DFT results

compound & system & functional & remark & initial-state Ga 1s binding-energy shift (relative to its element's mean in the defect-free film) [eV] & initial-state Ga 1s binding-energy shift (relative to the same atom without the defect) [eV] \\
\hline
amorphous In-Ga oxide (In:Ga = 1:5) & Ga atom (bonded to 4 O; 3.99 Å from the defect) at an O vacancy (charge 0; the missing O was bonded to 3 Ga; nearest metals Ga at 1.5 Å, Ga at 1.8 Å, Ga at 2.4 Å, Ga at 2.9 Å and In at 3.6 Å) & DFT-r2SCAN & not checked against measurements; a learned potential made the glass; with the core hole its sign may differ & -0.34 & -0.05 \\